Computed values

Within PBEsol+SOC, the (100) surface of PrMn2Ge2 [I4/mmm] (3.9 Å film) is found to have a density of states within about 0.2 eV of the Fermi energy of 1.974 states/eV per atom, a maximum local spin moment of 2.891 μB and a maximum on-site orbital magnetic moment (absolute value) of 1.488 μB. A slab cut parallel to the (100) plane of MgNi2Si2 (≈11-Å-thick layer, indices in the ordered crystal's lattice basis) was studied in hybrid DFT (HSE06), where its density of states within about 0.2 eV of the Fermi energy equals 0.324 states/eV per atom. Within r²SCAN+rVV10, the (100) surface of BaCuAlSi2 [I-4m2] (4.3 Å film) is found to have a density of states within about 0.2 eV of the Fermi energy of 0.479 states/eV per atom. MgYAl4(10-10) surface [P-3m1, trigonal] (14.3 Å thick) was studied in DFT-LDA, where its density of states within about 0.2 eV of the Fermi energy equals 0.561 states/eV per atom. Within DFT (PBEsol), CuGaSn [R-3m, rhombohedral] is found to have a density of states within about 0.2 eV of the Fermi energy of 0.368 states/eV per atom. Sc4Au3In [R-3m] was studied in DFT (r2SCAN), where its density of states within about 0.2 eV of the Fermi energy equals 0.666 states/eV per atom. Within hybrid DFT (HSE06), AuAg5 [P-62m, hexagonal] is found to have a density of states within about 0.2 eV of the Fermi energy of 0.251 states/eV per atom. An isolated sheet of PdBr3 [C2/m, monoclinic] (1-layer) was studied in TASK (remark: doubtful: the average over energy may be far from the value at the Fermi level itself, and can even change the other way), where its density of states within about 0.2 eV of the Fermi energy equals 1.486 states/eV per atom. Ti3Ru4Zn(11-20) surface [R-3m, rhombohedral] (8.6 Å thick) was studied in hybrid DFT (HSE06), where its density of states within about 0.2 eV of the Fermi energy equals 0.447 states/eV per atom. LaNiAs2(100) surface [P4/nmm, tetragonal] (9.9 Å thick) was studied in BLYP, where its density of states within about 0.2 eV of the Fermi energy equals 0.792 states/eV per atom. Within r²SCAN+SOC, AuAgSb(110) surface [F-43m, cubic] (9.1 Å thick) (remark: doubtful) is found to have a density of states within about 0.2 eV of the Fermi energy of 0.367 states/eV per atom. Within DFT (r2SCAN), YIrPtSi2 [P4/nmm, tetragonal] is found to have a density of states within about 0.2 eV of the Fermi energy of 0.288 states/eV per atom.